Simulation summary

1. LaInS2 [No. 166]: GGA-PBEsol (remark: doubtful) electron band mass 1.19 m_e
2. ordered Ga0.4Al0.6As [No. 8]: HISS+SOC calculated direct gap E_g,dir 2.535 eV